AlV2TaNb2 in C2/m | PET-MAD-S 1.6 (machine-learned potential) | enthalpy of formation: -0.08 eV/atom
Bi3Sn2Au4(110) slab in C2/m, film 7.9 angstroms in thickness | optB88-vdW | E_vac − E_F: 4.52 eV
PtIrGe2(001) slab in P2_1/m, film 6.2 angstroms in thickness | HSE06 hybrid DFT | E_vac − E_F: 4.53 eV
Y2PtAl6Ge4 in R-3m, neutral Pt vacancy, 52-atom cell | DFT (PBEsol) | DOS near E_F (about ±0.4 eV): 0.265 states/eV per atom